DFT results

SnGe3 (Cmcm), (001) surface, 8.3 Å film, hydrogen-capped
functional: GGA-PBEsol
EA: 3.66 eV

AlAuS<sub>2</sub> (C2/c), (001)-oriented surface, slab thickness = 14.6 Å
functional: mTASK
EA: 2.93 eV

V<sub>2</sub>TiBaO<sub>8</sub> (C2/m), (110)-oriented surface, slab thickness = 4.7 Å
functional: HSE
EA: 4.55 eV

YK<sub>2</sub>O<sub>6</sub>I (Fm-3m), (110)-oriented surface, slab thickness = 8.7 Å
functional: HSE
EA: 3.29 eV

InBi<sub>2</sub>O<sub>4</sub>F (C2/m), (010)-oriented surface, slab thickness = 3.4 Å
functional: GGA-PBEsol
EA: 3.23 eV

AgMgRbTe<sub>2</sub>, (100) film, about 9 Å thick, with selenium in place of the outermost tellurium
functional: PBEsol+D3
EA: 2.93 eV

PbI2 (P3m1), sheet, 1 layer
functional: MGGAC
EA: 3.46 eV

HgCu<sub>2</sub>GeS<sub>2</sub>Te<sub>2</sub> (Fmm2), (110)-oriented surface, slab thickness = 11.6 Å
functional: HSE
EA: 4.38 eV